According to r²SCAN+rVV10, a short-circuited MoSi2(001)/Hf0.5Zr0.5O2(001)/MoSi2(001) capacitor with a ferroelectric Pca2_1 film and Si-terminated electrodes (8 cation planes thick, ordered alloy, tetragonal MoSi2 strained to fit the film, abrupt single-domain model, polarization counted from cubic fluorite, at the interface that the polarization points away from) (remark: not checked against measurements) has a Zr(film)–Si(electrode) contacts per unit interface area of 3.8 per nm², a smallest interatomic separation between film-side Zr and electrode-side Si of 2.76 angstrom, a mean contact distance between the film's zirconium and the electrode's silicon atoms of 3.06 angstrom, a Hf(film)–Si(electrode) contacts per unit interface area of 5.7 per nm², a smallest interatomic separation between film-side Hf and electrode-side Si of 2.87 angstrom and a mean contact distance between the film's hafnium and the electrode's silicon atoms of 3.17 angstrom.